DFT results

EuRh3B2 in P6/mmm
functional: DFT (r2SCAN)
width of hyperbolic range: 0.00 eV
mean interband ε2 from 800 to 2500 nm: 29

Ba2Pd4AlSn in P-3m1
functional: DFT (r2SCAN)
width of hyperbolic range: 0.16 eV
mean interband ε2 from 800 to 2500 nm: 14

Zn$_{4}$Rh$_{4}$Y$_{3}$ in Immm
functional: DFT (r2SCAN)
width of hyperbolic range: 0.00 eV
mean interband ε2 from 800 to 2500 nm: 46

Pd$_{3}$CaSi$_{2}$ in P6/mmm
functional: DFT (r2SCAN)
width of hyperbolic range: 0.00 eV
mean interband ε2 from 800 to 2500 nm: 29

PdPtGe2 in P-3m1
functional: DFT (r2SCAN)
width of hyperbolic range: 0.00 eV
mean interband ε2 from 800 to 2500 nm: 24

PdMg$_{4}$ in I4$_{1}$/a
functional: DFT (r2SCAN)
width of hyperbolic range: 0.00 eV
mean interband ε2 from 800 to 2500 nm: 65

BiPd$_{5}$Sc$_{6}$ in Immm
functional: DFT (r2SCAN)
width of hyperbolic range: 0.00 eV
mean interband ε2 from 800 to 2500 nm: 25

AuAgLa$_{2}$ in P2$_{1}$/m
functional: DFT (r2SCAN)
width of hyperbolic range: 0.00 eV
mean interband ε2 from 800 to 2500 nm: 43

Al$_{5}$PdSc$_{6}$ in Cmmm
functional: DFT (r2SCAN)
width of hyperbolic range: 0.00 eV
mean interband ε2 from 800 to 2500 nm: 30

Sn$_{2}$InSe$_{3}$ in Immm
functional: r2SCAN+rVV10
width of hyperbolic range: 0.00 eV
mean interband ε2 from 800 to 2500 nm: 21

Sn$_{4}$ZnPt$_{3}$Ba$_{2}$ in P$\bar{4}$m2
functional: DFT (r2SCAN)
width of hyperbolic range: 0.00 eV
mean interband ε2 from 800 to 2500 nm: 27

Tl$_{4}$LaCa$_{3}$ in R$\bar{3}$m
functional: DFT (r2SCAN)
width of hyperbolic range: 0.00 eV
mean interband ε2 from 800 to 2500 nm: 26

LaMgPt4Ga2 in R-3m
functional: DFT (r2SCAN)
width of hyperbolic range: 0.00 eV
mean interband ε2 from 800 to 2500 nm: 48

AuAgPt$_{2}$Mg$_{4}$ in R$\bar{3}$m
functional: DFT (r2SCAN)
width of hyperbolic range: 0.00 eV
mean interband ε2 from 800 to 2500 nm: 33

Al$_{5}$Pd$_{4}$Ru in P4/mmm
functional: DFT (r2SCAN)
width of hyperbolic range: 0.00 eV
mean interband ε2 from 800 to 2500 nm: 27

AuCo$_{2}$Sc$_{5}$ in I4/mcm
functional: DFT (r2SCAN)
width of hyperbolic range: 0.00 eV
mean interband ε2 from 800 to 2500 nm: 46

TaNb4Zn in P4/mmm
functional: DFT (r2SCAN)
width of hyperbolic range: 0.00 eV
mean interband ε2 from 800 to 2500 nm: 53

SnInAu$_{4}$Sb$_{2}$ in I4/mmm
functional: DFT (r2SCAN)
width of hyperbolic range: 0.00 eV
mean interband ε2 from 800 to 2500 nm: 33

Ca6Cu2Al in Immm
functional: DFT (r2SCAN)
width of hyperbolic range: 0.00 eV
mean interband ε2 from 800 to 2500 nm: 38

Cu$_{5}$IrY$_{6}$ in Cmmm
functional: DFT (r2SCAN)
width of hyperbolic range: 0.00 eV
mean interband ε2 from 800 to 2500 nm: 27

In$_{2}$RhLa$_{8}$ in C2/m
functional: DFT (r2SCAN)
width of hyperbolic range: 0.00 eV
mean interband ε2 from 800 to 2500 nm: 44

Sr3Zn8In3 in Immm
functional: DFT (r2SCAN)
width of hyperbolic range: 0.00 eV
mean interband ε2 from 800 to 2500 nm: 51

Al$_{2}$CuSe$_{4}$ in I$\bar{4}$2m
functional: DFT (r2SCAN)
width of hyperbolic range: 0.47 eV
mean interband ε2 from 800 to 2500 nm: 2.5

InPd$_{3}$Sr$_{3}$ in Cmcm
functional: DFT (r2SCAN)
width of hyperbolic range: 0.00 eV
mean interband ε2 from 800 to 2500 nm: 34